* Mg3ZnO4 (space group P2/m, #10): SevenNet-0 (machine-learned potential) bulk modulus B 148 GPa
* Hf4Zr3N7 (space group R-3m): MACE-MPA-0 (machine-learned potential) G_VRH 128.4 GPa, Young's modulus E in the Hill approximation 331.6 GPa, C11 430.5 GPa, C12 172.7 GPa, C13 193.7 GPa, C33 396.7 GPa
* W2MoN3 (space group P-6m2): PBE calculated E_gap 0.00 eV
* Sr5Sb3O12 (space group P-1, #2): PBE longest Sr–neighbour distance in the first coordination sphere 3.098 angstrom
* InGaN2 (space group P3m1, #156), (0001) biaxial strain, ε = -2.4%: GFN1-xTB (tight binding) E(ε) − E(0) 8.919 meV per atom, direction-averaged in-plane stress σip (positive for tension) -4.161 GPa
* LiMg6InO8 (space group P4/mmm, #123): PET-OMat-S+D3(BJ) (machine-learned potential) C44 114.2 GPa, Hill-averaged Poisson ratio 0.226, longitudinal sound velocity vl (polycrystalline) 8.357 km s⁻¹, transverse wave speed cT in a polycrystalline solid 4.975 km s⁻¹, Debye temperature ΘD from the average sound velocity 766.4 K
* MgCd2SSe2 (space group Imm2, #44): GLLB-SC calculated direct gap Eg,dir 2.484 eV
* InAlO3 (space group R3, #146): MACE-MPA-0 (machine-learned potential) formation energy -2.32 eV per atom